First-principles data

[r2SCAN meta-GGA] Ge2Si6TaTi2Zr (C2, monoclinic): mass per unit volume = 6.212 g/cm3, average nearest-neighbour interatomic distance = 2.574 Å, cell length a = 8.716 Å, b lattice parameter = 8.484 Å, c-axis length = 4.929 Å, conventional-cell β = 90.09 deg
[DFT (PBEsol)] BFO (P4mm, tetragonal) (remark: not the ground state): total magnetic moment per atom = 0.94 μ_B/atom [experimental value: BiFeO3 (perovskite): saturation moment per atom = 0.01 μB (in a saturating field, 5 K, weak ferromagnetism of canted antiferromagnet, epitaxial film, SQUID magnetometry)]
[DFT-LDA] GaIn2Sb3 (P3m1, trigonal), +3% biaxial strain in the (0001) plane: energy relative to the unstrained structure = 16.94 meV per atom, ⟨σ∥⟩ (tension positive) = 2.703 GPa
[r2SCAN meta-GGA] lutetium pyrosilicate (Fd-3m, cubic), +0.5% uniaxial strain along [110] (remark: doubtful): directionally averaged hole effective mass (harmonic mean) = 1.343 m_e